Simulation summary

We ran r²SCAN+U on rhodium(III) oxide hydroxide (RhO(OH)) (space group Pnma) (without spin polarization) and found that its calculated smallest direct gap is 1.78 eV.
We ran DFT (r2SCAN) on La$_4$BaSi$_3$O$_{13}$ (space group P-6) and found that its mean atomic volume is 14.5 Å^3/atom.
When dizirconium silicide (Zr$_2$Si) (space group I4/mcm) is calculated with DFT-PBEsol, the calculated electronic band gap is 0.00 eV. In the lab, Zr2Si (I4/mcm) shows a band gap of 0 eV (tetragonal, metallic, no gap).
When Al$_2$BeSiAs$_4$ (space group I-42m) is calculated with DFT (r2SCAN), the theoretical density is 3.88 g/cc and the E$_{hull}$ (compound itself excluded from the hull) is 27 meV per atom.